α-zirconium nitride chloride [#59], isolated sheet, 3 layers by r2SCAN+D3(BJ) => mean electron effective mass 0.37 electron masses
InGaSe3 [C2/m] by HSE03 => mean electron effective mass 0.16 electron masses
K2Rb3AuO2Te [#25] by PBEsol (remark: doubtful) => mean electron effective mass 0.95 electron masses
Sn3SiO8 [#115] by r2SCAN => mean electron effective mass 0.39 electron masses
In2Ga4Te3S3 [#8], isolated sheet, 1 layer by rVV10 => mean electron effective mass 0.25 electron masses
Hf3TiS3Se5 [#6], isolated sheet, 2 layers by r2SCAN+D3(BJ) => mean electron effective mass 0.41 electron masses
Ga2AlPAs2 [#44] by r2SCAN (remark: doubtful) => mean electron effective mass 0.36 electron masses
Zn6S5Te [#5] by PBEsol => mean electron effective mass 0.15 electron masses
LiCaCoH6 [#216] by r2SCAN => mean electron effective mass 0.69 electron masses
cubic CsCdCl3 [Pm-3m] by LDA => mean electron effective mass 0.22 electron masses
Cd2SiGeP4 [#82] by MS1 => mean electron effective mass 0.27 electron masses
MgBi2F12 [P-1] by r2SCAN+D4 => mean electron effective mass 1.02 electron masses
Li4CuNCl2 [#71] by r2SCAN (remark: doubtful) => mean electron effective mass 0.46 electron masses
BaRa3Te4 [Pm-3m] by mTASK => mean electron effective mass 0.41 electron masses
Hf4ZrS5Se5 [#8] by rVV10 (remark: doubtful) => mean electron effective mass 0.60 electron masses
MgB2S4 [#87] by HSE06 => mean electron effective mass 0.63 electron masses